Simulation summary

| Crystal | System | Functional | Mean anion travel with respect to the cation sublattice [Å] | Path-averaged Z* per anion [e] |
|---|---|---|---|---|
| wurtzite-type Al0.67Sc0.33N with lanthanum substituted on 8.33% of the cation sites | (0001) film with ε_xx = ε_yy = +1% in the film plane, one Al28Sc16La4N48 SQS supercell, all dipoles reversed together via the layered hexagonal structure | r2SCAN+rVV10 | 0.999 | -3.03 |
| polar o-phase Hf0.5Zr0.5O2 (Pca2_1) doped with Sc on 6.25% of cation sites, with 1.56% of the O sites vacant for charge compensation and a further 3.12% vacant uncompensated | zero stress, single Hf15Zr15Sc2O61 SQS, homogeneous polarization switching via Pbcm, O ions crossing the cation planes | r2SCAN+rVV10 | 0.719 | -2.02 |
| Pca2₁ ZrO2 with Al on 3.12% and Ta on 3.12% of the cation sites | no applied stress, Zr30AlTaO64 quasirandom supercell (one configuration), homogeneous reversal via polar-spacer layer interchange | r2SCAN+rVV10 | 0.540 | -1.97 |
| Hf0.5Zr0.5O2 in space group Pca2₁ (No. 29) | (111) film with ε_xx = ε_yy = +3% in the film plane, one Hf16Zr16O64 SQS supercell, homogeneous reversal, former spacer layers carrying the polarization afterwards and former polar layers acting as spacers | r2SCAN+rVV10 | 0.492 | -1.93 |
| charge-compensated La/Sc co-doped polar orthorhombic Hf0.5Zr0.5O2 (Pca2_1) with La on 3.12% and Sc on 3.12% of cation sites and vacancies on 1.56% of O sites | zero stress, single Hf15Zr15LaScO63 SQS, homogeneous polarization switching via Pbcm, O ions crossing the cation planes | r2SCAN+rVV10 | 0.694 | -2.03 |
| Pca2₁ HfO2 with Gd on 3.12% and Nb on 3.12% of the cation sites | zero stress, single Hf30GdNbO64 SQS, homogeneous polarization switching via the tetragonal phase | r2SCAN+rVV10 | 0.574 | -1.95 |
| polar Pca2₁ phase of Hf0.5Zr0.5O2 with 3.12 cat.% Ca and compensating vacancies on 1.56% of O sites | (111) film with ε_xx = ε_yy = -2% in the film plane, one Zr16Hf15CaO63 SQS supercell, homogeneous reversal, former spacer layers carrying the polarization afterwards and former polar layers acting as spacers | r2SCAN+rVV10 | 0.552 | -1.97 |
| titanium-doped Hf0.5Zr0.5O2 in the polar Pca2_1 phase, Ti on 6.25% of cation sites | (001)-oriented film at -3% epitaxial strain, biaxial, one Hf15Zr15Ti2O64 special quasirandom structure, uniform switching through the t-phase | r2SCAN+rVV10 | 0.628 | -2.07 |
| polar Pca2₁ phase of HfO2 with 3.12 cat.% Ca and compensating vacancies on 1.56% of O sites | (111) film with ε_xx = ε_yy = +2% in the film plane, one Hf31CaO63 SQS supercell, homogeneous reversal, former spacer layers carrying the polarization afterwards and former polar layers acting as spacers | r2SCAN+rVV10 | 0.506 | -1.94 |
| polar orthorhombic (Pca21) HfO2 with Al on 3.12% of the cation sites, Gd on 3.12% of the cation sites and compensating vacancies on 1.56% of the O sites | stress-free, one quasi-random Hf30AlGdO63 cell, uniform polarization reversal with oxygen crossing the cation planes, through Pbcm | r2SCAN+rVV10 | 0.735 | -2.02 |
| wurtzite Al0.75Sc0.25N co-doped with Zn (2.08% of cation sites) and Si (2.08% of cation sites) | zero pressure, single Al34Sc12SiZnN48 SQS realization, uniform (no nucleation or domain walls) switching through the layered hexagonal structure | r2SCAN+rVV10 | 1.104 | -3.00 |
| wurtzite GaN with Mg on 12.5% of the cation sites and Si on 12.5% of the cation sites | stress-free, one quasi-random Ga36Mg6Si6N48 cell, uniform polarization reversal through the layered hexagonal structure | r2SCAN+rVV10 | 1.258 | -2.99 |
| Mo-doped polar orthorhombic (Pca2_1) ZrO2 with Mo on 6.25% of the cation sites and compensating vacancies on 3.12% of the cation sites | zero stress, single Zr29Mo2O64 SQS, homogeneous polarization switching via Pbcm, O ions crossing the cation planes | r2SCAN+rVV10 | 0.697 | -2.04 |
| charge-compensated Gd/Ce co-doped polar orthorhombic HfO2 (Pca2_1) with Gd on 6.25% and Ce on 3.12% of cation sites and vacancies on 1.56% of O sites | zero stress, single Hf29Gd2CeO63 SQS, homogeneous polarization switching via the tetragonal phase | r2SCAN+rVV10 | 0.519 | -1.95 |
| Pca2₁ ZrO2 with La on 6.25% and Ta on 6.25% of the cation sites | zero stress, single Zr28La2Ta2O64 SQS, homogeneous polarization switching via the tetragonal phase | r2SCAN+rVV10 | 0.559 | -1.97 |
| wurtzite AlN with Hf on 18.8% of the cation sites and compensating vacancies on 6.25% of the cation sites | stress-free, one quasi-random Al36Hf9N48 cell, uniform polarization reversal through the layered hexagonal structure | r2SCAN+rVV10 | 1.029 | -2.98 |